Computed values

- NaYSn₂Br₈ (space group P2/m): r²SCAN+rVV10 hole effective mass at 18° from the normal to the ab plane 0.52 mₑ, mh* (18° from a) 1.8 mₑ